Calculated properties

[ωB97M-V/SMD//B3LYP-D4 with no outer waters] aqueous [Cu(C3H6NO3)(H2O)4]⁺, octahedral, doublet, ligand bound by 1 amine N and 1 carboxyl O, protonated at alcohol O; ligand, in any protonation state: L-serinate: Cu–ligand Wiberg bond order (carboxyl O donor) = 0.24, Cu–N(amine) Wiberg bond index = 0.26, smallest Wiberg bond order among the Cu–OH2 bonds = 0.06, greatest Cu–Ow Wiberg index among the water ligands = 0.15
[ωB97M-V/SMD//B3LYP-D4 with no outer waters] [Cu(C5H7NO4)(H2O)3](aq), square pyramidal, doublet, ligand bound by 1 amine N and 1 carboxyl O; ligand, in any protonation state: L-glutamate: Cu–ligand Wiberg bond order (carboxyl O donor) = 0.25, Cu–N(amine) Wiberg bond index = 0.26, smallest Wiberg bond order among the Cu–OH2 bonds = 0.08, greatest Cu–Ow Wiberg index among the water ligands = 0.17